Calculated properties

a single W adatom on monolayer 1T-HfSe2 / r²SCAN+rVV10 (remark: this method missed its lab check on barriers) / hopping diffusion barrier in the easiest direction: 1.044 eV
MoCpN adsorbed on Mo(110) precovered with 10.7 O per nm², 1.12 nm² cell / rev-vdW-DF2 (remark: this method missed its lab check on clean surfaces; the layer has a lower arrangement that the search missed) / formation energy (against Mo(s), CH4(g), NH3(g) and H2(g)): 3.94 eV
W5Si3 (space group I4/mcm), W5Si3-type structure, in shear on (110) along [1-11], other stresses relaxed / r2SCAN meta-GGA / strain normal to the plane (at 1.4% shear strain): 0.0 % / strain normal to the plane (at 3.5% shear strain): 0.1 % / strain normal to the plane (at 7% shear strain): 0.4 % / strain normal to the plane (at 10.5% shear strain): 0.8 % / strain normal to the plane (at 14% shear strain): 1.5 % / strain normal to the plane (at 17.5% shear strain): 2.5 %
amorphous In-Ga-Zn-O (In:Ga:Zn = 1:3:6), O atom (bonded to 1 Ga and 2 Zn; to 1 Ga and 3 Zn without the defect; 2.73 Å from the defect) at an O vacancy (charge 0; the missing O was bonded to 1 Ga and 3 Zn; nearest metals Ga at 1.6 Å, Zn at 1.7 Å, Zn at 1.8 Å, Zn at 2.7 Å and Zn at 3.0 Å) / HSE06 on r²SCAN geometries (remark: such values missed their lab check; a learned potential made the glass) / quadrupole coupling C_Q of ¹⁷O: 3.37 MHz